Computed values

compound, symmetry, method, energy of formation [eV/atom]
In2WO4, P212121, r²SCAN+rVV10, -1.69
Sc6Mg2B8F, P3m1, r²SCAN, -0.94
PaFeGe, F-43m, r²SCAN, -0.23
CsTi4Ru10Al4Sb2, I4/mmm, r²SCAN, -0.64
Y4O4(O2)F2, C2/m, r²SCAN, -3.72
Li2HfGe2, I4/mmm, GGA-PBEsol, -0.39
Hg4TeSe2S, I-42m, r²SCAN+rVV10, -0.20
NaBa2SrCaB3N6, C2/m, HSE, -1.05
Rb2PtS, Cmcm, HSE, -0.77
Te2O5, P21, r²SCAN+rVV10, -1.09
ScAlO3, Pna21, r²SCAN, -3.54
Cd3BeTe4, P-43m, r²SCAN+rVV10, -0.48